DFT results

Al1 Ga2 P3(100) (space group C2), 11.6-Å-thick slab by LDA => EA 4.48 eV
Cd1 S3 Zn2(110) (space group Cmc2_1), 17.5-Å-thick slab by r²SCAN => EA 3.76 eV
molybdenum ditelluride (MoTe2), two-dimensional structure by HSE06+SOC => EA 3.79 eV
indium(III) phosphate (InPO4) (space group I-4), (100) face, 5.2-Å-thick slab by r²SCAN => EA 4.79 eV